DFT (r2SCAN) run on simple cubic BaBiO3(310) slab (remark: perhaps lowered by a distortion) finished: surface energy = 0.6 J/m2
r²SCAN+rVV10 run on Ca2BiF(001) slab (space group P21/c) finished: surface energy = 0.6 J/m2
DFT (r2SCAN) run on Mn6FeRh (space group P4/mmm), (310) surface finished: surface energy = 2.1 J/m2
DFT (r2SCAN) run on Cs2SnBr6 (space group Fm-3m), (111) surface finished: surface energy = 0.1 J/m2